First-principles data

## a-HfO2 (6.7 F/nm²), surface Hf atom (bonded to 5 O and F, and to N of the adsorbate; 3.3 Å below the adsorbate-free surface's top heavy atom) beside intact adsorbed SiMe3(NMe2), coverage = 0.84/nm2
r2SCAN on r2SCAN+rVV10 geometries results
remark: one small patch, and a learned potential made the glass; the surface is metastable, as it has a lower form
Bader atomic charge q(Hf) in the electronic ground state: 2.64 e
Bader atomic charge q(Hf) in the core-hole final state, hole charge counted: 2.77 e

## wurtzite AlN:Mg (18.8% of cation sites) with compensating N vacancies (6.25% of N sites), no applied stress, one SQS realization with cell contents Al39Mg9N45
LDA results
remark: not checked against measurements
a-axis lattice parameter: 3.160 Å
lattice constant c: 4.965 Å

## 3-hexyne adsorbed on amorphous SiO2 with 4.1 F per nm², coverage 0.69 per nm², intact
r2SCAN+rVV10 results
remark: one small patch, and a learned potential made the glass; the surface is metastable, as it has a lower form
Bader net charge on the adsorbed molecule or its fragments: 0.02 e
adsorption-induced change in vacuum level, ΔE_vac: -0.09 eV

## Si(100)-(2×1), with one Cl on each dimer atom, Ge2H6 adsorbed, 1.18 nm² cell, gas at 10 Pa
transition-state theory on optB88-vdW//r2SCAN+rVV10 results
remark: not checked against measurements
log10 of the fractional coverage of physisorbed or chemisorbed intact molecules in equilibrium with the gas at 250 °C, not counting reactions: -8.9